First-principles data

We ran transition-state theory on HSE06-D3(BJ)//r2SCAN+rVV10 on the etch step (*O)3Si(OH) + HF(g) + H2O(g) → (*O)3SiF + H2O(g) + H2O(g) (HF replacing OH, with H2O as the proton's relay) on noncrystalline SiO2 with a mixed termination of Me3SiO (2.1 per nm²) and OH (2.1 per nm²) (Si site with initial Si-O bond lengths of 1.60, 1.61, 1.62 and 1.65 Å, cleavage of the 1.62 Å bond, 1.45 nm² surface cell) (remark: r2SCAN+rVV10 missed its lab check on barriers; one patch of a glass that a learned potential made; one site of one small amorphous model; the products lie above the transition state) and found that its log10 of the rate constant of crossing the barrier in s⁻¹ (from the adsorbed state, 25 °C) is -4.1, its log10 of the rate constant of crossing the barrier in s⁻¹ (from the adsorbed state, 250 °C) is 2.4 and its log10 of the rate constant of crossing the barrier in s⁻¹ (from the adsorbed state, 600 °C) is 5.8.